CrHfSbO6 (space group P42nm, #102)
functional: r²SCAN+U
enthalpy of formation: -2.60 eV per atom

Y2NbN3 (space group P63/mmc, #194)
functional: r2SCAN
enthalpy of formation: -1.72 eV per atom

Bi6Mo2TeO18 (space group P-1), no spin
functional: r2SCAN
enthalpy of formation: -1.55 eV per atom

VRu2Rh8Ir (space group P4/mmm, #123)
functional: r2SCAN
enthalpy of formation: -0.16 eV per atom